First-principles data

Task: estimate the OFR2 result for Ag4InGa intermetallic [Cmcm, #63] ((100) biaxial strain, ε = -1.5%).
Answer: density of states N(E) averaged over approximately E_F ± 0.4 eV 0.232 states/eV per atom

Q: What does r2SCAN give for hafnium phosphide (Hf7P3) [P6_3mc, #186]?
A: The density of states N(E) averaged over approximately E_F ± 0.4 eV is 0.741 states/eV per atom.

Task: estimate the TM result for Mg4Hg2STe5 [P3m1].
Answer: density of states N(E) averaged over approximately E_F ± 0.4 eV 0.279 states/eV per atom

Q: What does PBEsol give for HfZrCr4 intermetallic [P-3m1, #164]?
A: The density of states N(E) averaged over approximately E_F ± 0.4 eV is 0.884 states/eV per atom.

Q: What does HSE06 give for tetragonal W5Si3?
A: The density of states N(E) averaged over approximately E_F ± 0.4 eV is 0.436 states/eV per atom.

Task: estimate the HSE06 result for BaCaPb4 intermetallic [Pnma, #62] ((010) biaxial strain, ε = +4.5%).
Answer: density of states N(E) averaged over approximately E_F ± 0.4 eV 0.457 states/eV per atom, energy difference ΔE with respect to the unstrained lattice 20.92 meV per atom and direction-averaged in-plane stress σ_ip (positive for tension) 1.823 GPa

Task: estimate the PBEsol result for Sr2Ca2Si3GeN4 [Pm, #6].
Answer: density of states N(E) averaged over approximately E_F ± 0.4 eV 0.195 states/eV per atom

Q: What does HSE06 give for Y4PtNi3 intermetallic [I4/mmm, #139]?
A: The density of states N(E) averaged over approximately E_F ± 0.4 eV is 0.523 states/eV per atom.

Q: What does HSE06 give for MnCo2Pd9 [P4/mmm]?
A: The density of states N(E) averaged over approximately E_F ± 0.4 eV is 0.487 states/eV per atom, the DOS spin polarization near E_F is -53.66 % and the highest spin moment of any atom is 4.448 μ_B.

Task: estimate the HSE06+D3(BJ) result for C4N5S3 [P-1, #2] (uniaxial [010] strain of -1%).
Answer: density of states N(E) averaged over approximately E_F ± 0.4 eV 0.153 states/eV per atom

Q: What does WC give for Hf2RuAl3 intermetallic [P6_3/mmc, #194]?
A: The density of states N(E) averaged over approximately E_F ± 0.4 eV is 0.752 states/eV per atom.

Task: estimate the LDA (VWN) result for Mn3Pt12Cu intermetallic [P4/mmm, #123].
Answer: density of states N(E) averaged over approximately E_F ± 0.4 eV 0.933 states/eV per atom, DOS spin polarization near E_F 22.64 % and highest spin moment of any atom 3.732 μ_B

Q: What does HSEsol give for Nb7Ir [R-3m]?
A: The density of states N(E) averaged over approximately E_F ± 0.4 eV is 0.679 states/eV per atom.

Q: What does TM give for Sc3P2Bi [P6_3/mmc, #194] (uniaxial [0001] strain of -1.5%) (remark: doubtful: the average over energy may be far from the value at the Fermi level itself, and can even change the other way)?
A: The density of states N(E) averaged over approximately E_F ± 0.4 eV is 0.374 states/eV per atom.

Task: estimate the r2SCAN+rVV10 result for MnNi5Cu6 intermetallic [Immm, #71].
Answer: density of states N(E) averaged over approximately E_F ± 0.4 eV 0.857 states/eV per atom, DOS spin polarization near E_F -44.57 % and highest spin moment of any atom 3.850 μ_B

Q: What does BEEF-vdW give for titanium niobium tin sulfide (Ti2NbSnS8) [P2/m, #10] (constrained to the Hf2NbSnS8 lattice)?
A: The density of states N(E) averaged over approximately E_F ± 0.4 eV is 0.375 states/eV per atom.